When Nb2CN [Cmc21] is calculated with GGA-PBEsol, the resistivity at 300 K is 19.6 μΩ cm. When IrCu₇ [Fm3̄m, no. 225] is calculated with r²SCAN, the resistivity at 300 K is 7.5 μΩ cm. We ran GGA-PBEsol on YIr₂GeP [I4mm, no. 107] and found that its resistivity at 300 K is 22.0 μΩ cm. We ran r²SCAN on LaPtP [P6₃/mmc, no. 194] (on the lattice of LaPtAs) (remark: doubtful) and found that its resistivity at 300 K is 66.3 μΩ cm.